First-principles data

- SrPtN (space group P42/mmc): r2SCAN partial DOS of Sr 4d states at EF per eV and Sr atom 0.14, partial DOS of Pt 5d states at EF per eV and Pt atom 0.35, partial DOS of N 2p states at EF per eV and N atom 0.33
- ZnIr3Mo2 (space group P4/mmm, tetragonal): r2SCAN partial DOS of Mo 4d states at EF per eV and Mo atom 0.62, partial DOS of Ir 5d states at EF per eV and Ir atom 0.45, partial DOS of Zn 3d states at EF per eV and Zn atom 0.016
- Ga2Nb2Zr (space group P4/mbm, tetragonal): r2SCAN partial DOS of Zr 4d states at EF per eV and Zr atom 0.77, partial DOS of Nb 4d states at EF per eV and Nb atom 0.93, partial DOS of Ga 4s states at EF per eV and Ga atom 0.006, partial DOS of Ga 4p states at EF per eV and Ga atom 0.11
- Ga5Pt3Mg2 (space group Cmc21, orthorhombic): r2SCAN partial DOS of Pt 5d states at EF per eV and Pt atom 0.28, partial DOS of Ga 4s states at EF per eV and Ga atom 0.094, partial DOS of Ga 4p states at EF per eV and Ga atom 0.49